Simulation summary

[PBE+D3(BJ)] SnGeS2Se2 (space group #6) (remark: doubtful: the gap is so narrow that the bands may be inverted): effective mass of electrons = 0.41 m0
[DFT-r2SCAN] Ni3CuSn2 (space group #187) (remark: doubtful: it includes the strain energy of another functional's geometry): E_f = 0.00 eV per atom